Calculated properties

A neutral As vacancy in Al₂AsSb (R3m) (28-atom supercell) was studied in PBEsol, where its computed energy of the lowest unoccupied state relative to the highest occupied state equals 0.000 eV. Within HSE06@PBE, a neutral Al vacancy (site 2 of 2) in Al₂Se₃ (Cc) (30-atom supercell) is found to have a computed energy of the lowest unoccupied state relative to the highest occupied state of 0.470 eV, a net spin magnetization integrated over the cell of 1 μ_B and a maximum site-projected spin moment of 0.143 μ_B.